DFT results

| formula | space group | case | theory | result |
|---|---|---|---|---|
| Sn2CGe | P6_3mc, #186 | - | LDA+SOC | density of states within about 0.2 eV of the Fermi energy 0.216 states/eV per atom |
| La2Rh3Pt | R-3m, #166 | - | r2SCAN meta-GGA | atomic volume 19.0 Å3/atom |
| Ta5Cu | Cmmm, #65 | - | DFT (PBEsol) | calculated band gap 0.00 eV |
| TiVMo2O6 | R3, #146 | - | PET-OMat-S (machine-learned potential) | lowest zone-center optical phonon frequency (negative if imaginary) 171.0 cm⁻¹ |
| SnPb5Si2 | I-4, #82 | - | PET-OMAD-S (machine-learned potential) | second-order elastic constant C44 21.84 GPa; Poisson's ratio (Voigt–Reuss–Hill average) 0.311; longitudinal acoustic velocity (polycrystalline average) 2.821 km s⁻¹; transverse wave speed c_T in a polycrystalline solid 1.477 km s⁻¹; Debye characteristic temperature from elastic data 151.3 K |
| Ba2CuAgCd2S5 | Cm, #8 | - | r²SCANh+SOC | calculated E_g^dir 2.020 eV |
| Sc3As2S | Immm | -3% biaxial strain in the (100) plane | DFT-LDA | atomic volume 17.7 Å3/atom |
| Co2Ni3Ag | P4/mmm, #123 | biaxially strained by +1.5% in the (001) plane | r2SCAN meta-GGA | lowest zone-center optical phonon frequency (negative if imaginary) 87.90 cm⁻¹ |